At the r2SCAN meta-GGA level, LiScAuAl [#216] shows a calculated density of 6.986 g cm⁻³, a mean NN distance of 2.772 Å, a lattice parameter along the a axis of 6.401 Å and an Al-site bond length averaged over the 8 nearest neighbours of 2.772 Å.